[transition-state theory on rev-vdW-DF2 with r2SCAN+rVV10's prefactor] isolated In adatom on single-layer WSe2 (remark: the same calculation in r2SCAN+rVV10 missed its lab check on barriers; only a scale, as the barrier is under 3 kT): jump rate per path along the easiest diffusion direction at 100 °C = 7.1e+10 s⁻¹, jump rate per path along the easiest diffusion direction at 250 °C = 1.5e+11 s⁻¹, jump rate per path along the easiest diffusion direction at 400 °C = 2.3e+11 s⁻¹
[r2SCAN on r2SCAN+rVV10 geometries] Al(111) (clean surface), surface Al atom (bonded to 8 Al, and to Si of the adsorbate; 0.1 Å above the adsorbate-free surface's top heavy atom; one of 2 alike) beside the adsorbed product of the step SiH2Cl* → SiH2* + Cl* (earlier: SiH2Cl2 dissociates at its bond to Cl), coverage 0.91 × 10¹⁴ cm⁻² (remark: the product may have lower forms): Bader effective charge of aluminum in the ground state = 0.49 e, final-state Bader charge of Al, including the core-hole charge = -1.23 e
[r2SCAN+rVV10//rev-vdW-DF2] reaction Rh(Me-amd)(CO)2* → Rh(CO)2* + Me-amd* on Rh(111) precovered with 7.6 CO per nm², 1.57 nm² cell, Me-amd: N,N'-dimethylacetamidinate (remark: the same calculation in rev-vdW-DF2 missed its lab check on clean surfaces' barriers; the slab's lower magnetic state isn't used): activation energy from the adsorbed reactant = 0.62 eV
[harmonic transition-state theory on rev-vdW-DF2] Mo(NH3)Br3* → Mo(HBr)(NH2)Br2* on the Mo/N-terminated β-Mo2N(001) surface (remark: this method missed its lab check on barriers; the barrier may be too low, as DFT didn't follow the whole path; the barrier may be far too high, as the path may not begin at the reactant's lowest pose): log10 of the forward rate coefficient in s⁻¹ at 200 °C = -5.7, log10 of the forward rate coefficient in s⁻¹ at 300 °C = -2.4, log10 of the forward rate coefficient in s⁻¹ at 400 °C = 0.0, 300 °C reverse rate constant, log10(k/s⁻¹) = 6.7